Simulation summary

Q: What does DFT-r2SCAN give for BiAlCrO6 [P42nm, #102] (600 K)?
A: The cutoff frequency for 50% of the phonon heat transport is 73 cm⁻¹ and the cutoff frequency for 90% of the phonon heat transport is 260 cm⁻¹.

Q: What does DFT-r2SCAN give for Ba2MgGa2P4 [C2/m, #12] (300 K)?
A: The cutoff frequency for 50% of the phonon heat transport is 43 cm⁻¹ and the cutoff frequency for 90% of the phonon heat transport is 166 cm⁻¹.

Task: estimate the DFT-r2SCAN result for YGe2 [Cmmm, #65] (300 K).
Answer: cutoff frequency for 50% of the phonon heat transport 62 cm⁻¹ and cutoff frequency for 90% of the phonon heat transport 143 cm⁻¹

Q: What does r2SCAN+rVV10 give for ScSiSe3 [R-3] (at 300 K)?
A: The cutoff frequency for 50% of the phonon heat transport is 49 cm⁻¹ and the cutoff frequency for 90% of the phonon heat transport is 96 cm⁻¹.

Q: What does DFT-r2SCAN give for BaSrLaBiO6 [Pc] (at 300 K)?
A: The cutoff frequency for 50% of the phonon heat transport is 38 cm⁻¹ and the cutoff frequency for 90% of the phonon heat transport is 160 cm⁻¹.

Q: What does DFT-r2SCAN give for ScGeSbO6 [P42nm, #102] (600 K)?
A: The cutoff frequency for 50% of the phonon heat transport is 95 cm⁻¹ and the cutoff frequency for 90% of the phonon heat transport is 262 cm⁻¹.

Task: estimate the r2SCAN+U result for columbite-type nickel metavanadate [Pbcn, #60] (300 K).
Answer: cutoff frequency for 50% of the phonon heat transport 81 cm⁻¹ and cutoff frequency for 90% of the phonon heat transport 215 cm⁻¹

Task: estimate the r2SCAN+U result for Co2AlO4 [Imma, #74] (300 K).
Answer: cutoff frequency for 50% of the phonon heat transport 107 cm⁻¹ and cutoff frequency for 90% of the phonon heat transport 277 cm⁻¹

Q: What does r2SCAN+rVV10 give for Gd2GeI2 [P-3m1, #164] (300 K)?
A: The cutoff frequency for 50% of the phonon heat transport is 44 cm⁻¹ and the cutoff frequency for 90% of the phonon heat transport is 102 cm⁻¹.

Q: What does DFT-r2SCAN give for Ca3P4 [Fdd2, #43] (300 K)?
A: The cutoff frequency for 50% of the phonon heat transport is 65 cm⁻¹ and the cutoff frequency for 90% of the phonon heat transport is 132 cm⁻¹.

Q: What does DFT-r2SCAN give for Sr3CdPtO6 [R-3c, #167] (600 K)?
A: The cutoff frequency for 50% of the phonon heat transport is 63 cm⁻¹ and the cutoff frequency for 90% of the phonon heat transport is 180 cm⁻¹.

Q: What does r2SCAN+U give for ZnNi4O5 [C2/m, #12] (300 K)?
A: The cutoff frequency for 50% of the phonon heat transport is 76 cm⁻¹ and the cutoff frequency for 90% of the phonon heat transport is 229 cm⁻¹.

Q: What does DFT-r2SCAN give for barium bismuth oxyborate [P21/m, #11] (600 K)?
A: The cutoff frequency for 50% of the phonon heat transport is 40 cm⁻¹ and the cutoff frequency for 90% of the phonon heat transport is 245 cm⁻¹.

Q: What does r2SCAN+U give for Ba2YCr3O7 [Pmmm, #47] (300 K)?
A: The cutoff frequency for 50% of the phonon heat transport is 74 cm⁻¹ and the cutoff frequency for 90% of the phonon heat transport is 334 cm⁻¹.

Task: estimate the DFT-r2SCAN result for chalcopyrite BeSnP2 (300 K).
Answer: cutoff frequency for 50% of the phonon heat transport 61 cm⁻¹ and cutoff frequency for 90% of the phonon heat transport 102 cm⁻¹

Task: estimate the r2SCAN+rVV10 result for Ca2TeSe [R-3m, #166] (300 K).
Answer: cutoff frequency for 50% of the phonon heat transport 56 cm⁻¹ and cutoff frequency for 90% of the phonon heat transport 122 cm⁻¹

Q: What does DFT-r2SCAN give for CaZn2F6 [P-31m, #162] (300 K)?
A: The cutoff frequency for 50% of the phonon heat transport is 63 cm⁻¹ and the cutoff frequency for 90% of the phonon heat transport is 192 cm⁻¹.

Q: What does DFT-r2SCAN give for CuAlTeSe [I212121, #24] (300 K)?
A: The cutoff frequency for 50% of the phonon heat transport is 30 cm⁻¹ and the cutoff frequency for 90% of the phonon heat transport is 66 cm⁻¹.

Q: What does DFT-r2SCAN give for zinc sulfide [P63mc, #186] (600 K)?
A: The cutoff frequency for 50% of the phonon heat transport is 54 cm⁻¹ and the cutoff frequency for 90% of the phonon heat transport is 123 cm⁻¹.

Task: estimate the DFT-r2SCAN result for clinobarylite (BaBe2Si2O7) (600 K).
Answer: cutoff frequency for 50% of the phonon heat transport 96 cm⁻¹ and cutoff frequency for 90% of the phonon heat transport 518 cm⁻¹

Task: estimate the DFT-r2SCAN result for Sr3CuIrO6 [C2/c, #15] (300 K).
Answer: cutoff frequency for 50% of the phonon heat transport 62 cm⁻¹ and cutoff frequency for 90% of the phonon heat transport 149 cm⁻¹

Q: What does r2SCAN+U give for ZnNi9O10 [P-1, #2] (300 K)?
A: The cutoff frequency for 50% of the phonon heat transport is 81 cm⁻¹ and the cutoff frequency for 90% of the phonon heat transport is 238 cm⁻¹.

Q: What does DFT-r2SCAN give for magnesium metavanadate [C2/c, #15] (300 K)?
A: The cutoff frequency for 50% of the phonon heat transport is 77 cm⁻¹ and the cutoff frequency for 90% of the phonon heat transport is 571 cm⁻¹.

Task: estimate the r2SCAN+U result for VO2 [P-1] (at 600 K).
Answer: cutoff frequency for 50% of the phonon heat transport 82 cm⁻¹ and cutoff frequency for 90% of the phonon heat transport 401 cm⁻¹